When a neutral Ta-on-Si antisite (site 7 of 7) in TaSi7C8 (Cm) (32-atom cell) is calculated with WC, the N(E) within ~0.4 eV of EF is 0.237 states/eV per atom. We ran rev-vdW-DF2 on CuO (P4_2/mmc) and found that its N(E) within ~0.4 eV of EF is 0.577 states/eV per atom. When a 2D slab of Ta2Se is calculated with r2SCAN, the N(E) within ~0.4 eV of EF is 0.593 states/eV per atom. When Au_Zn^× in Au4ZnGe (Fddd) (36-atom cell) is calculated with HSE06, the N(E) within ~0.4 eV of EF is 0.307 states/eV per atom.